formula, symmetry, case, method, remark, result, measured
Ta2Mo2CN, I-4m2, "(100) surface, 4.3 Å film", DFT-r2SCAN, -, density of electronic states g(E) within roughly 0.2 eV on either side of the Fermi level 0.658 states/eV per atom, -
NbWS4, P-6m2, "P incorporated on the S sublattice (PS) (next to 3 W), 1 in 16", PBE+D3(BJ), -, substitution energy E_sub 1.84 eV, -
In2GaN2As, C2, "O incorporated on the N sublattice (ON) (next to 2 Ga and 2 In), 1 in 10", DFT-PBEsol, -, substitution energy E_sub -2.44 eV, -
2H-gallium monosulfide, -, "2D sheet, 2 layers", PET-OMAD-S+D3(BJ) (machine-learned potential), -, cleavage energy 0.45 J/m², -
3R-molybdenum(IV) selenide, R3m, "2D sheet, 4 layers", PBE+D3(BJ), -, cleavage energy 0.57 J/m², -
Al4As3P, P63mc, -, PET-OMat-S (machine-learned potential), -, compression modulus 69 GPa, -
GaBP2, P3m1, "S incorporated on the P sublattice (SP) (next to 3 B and 1 Ga), under +0.5% of biaxial strain in the (0001) plane, 1 in 18", optB88-vdW, "doubtful: the moment doesn't fit the electron count, so bands are partly filled on this k-mesh", cell spin magnetic moment 0.676 μ_B; maximum atom-resolved spin moment 0.167 μ_B, -
rubidium cadmium tribromide (RbCdBr3), Pm-3m, -, DFT-PBEsol, -, average electron effective mass 0.15 m_e, -
lithium fluoride (LiF), -, "neutral vacant F site (VF), 54-atom cell", DFT-HSE06, -, calculated max. energy gap near E_F 6.885 eV; calculated E_LUMO − E_HOMO 2.296 eV; cell spin magnetic moment 1 μ_B; maximum atom-resolved spin moment 0.017 μ_B, "undoped LiF (NaCl structure, Fm-3m): band gap 13.6 eV"
CsNa2BO3, -, "(100) film, about 9 Å thick", PBE0@PBE, -, calculated smallest direct gap 4.164 eV, -
SrGa4, I4/mmm, -, rev-vdW-DF2, doubtful: it includes the strain energy of another functional's geometry, E_f -0.44 eV/atom, -
WSSe, R3m, -, DFT-PBEsol, -, orientationally averaged effective hole mass (harmonic average) 0.683 m_e, -
soda niter (NaNO3), -, "Si incorporated on the N sublattice (SiN), 1 in 6", DFT-r2SCAN, -, substitution energy E_sub -3.84 eV, -
IrPtGe2, Pmc21, -, DFT-PBE, -, E_f -0.43 eV/atom, -
CoNiTi2O6, R3, -, PBEsol+U, not the ground state, net spin moment 0.50 μB per atom, -
chalcopyrite CGSe, -, -, HSE06+D3(BJ), -, calculated band gap 1.37 eV, "band gap 1.68 eV (chalcopyrite, 300 K)"
Co2Pd3PtNi2, Amm2, -, DFT-PBEsol, -, net spin moment 0.82 μB per atom, -
ordered W0.5Mo0.5Si2, Cmmm, "(010) face, 11.8 Å film", DFT-PBE, -, specific surface energy 2.40 J/m², -
Bi2Sb2Se3Te3, Cm, "(010) face, 6.3 Å film", DFT-PBE, -, calculated band gap 0.71 eV, -
LaNiBN, P4/nmm, "(100) face, 3.8 Å film", DFT-PBEsol, -, calculated band gap 0.00 eV, "bulk LaNiBN (P4/nmm): band gap 0 eV (a metal, no gap)"
GaAl2P3, P3m1, "Cd substituting for Ga, 1 in 4", DFT-PBEsol, doubtful: it includes the strain energy of another functional's geometry, substitution energy E_sub 1.47 eV, -
ordered W0.6Mo0.4, Fmmm, "(010) face, 8.9 Å film", DFT-PBEsol, -, electron work function 4.85 eV, -
antifluorite disodium telluride, -, "(110) face, 15.5 Å film", HSE06@PBE, -, electron affinity (EA) 2.46 eV, -
ordered Cs0.75Rb0.25H, Pm-3m, -, DFT-PBEsol, -, V/N 29.7 Å³ per atom, -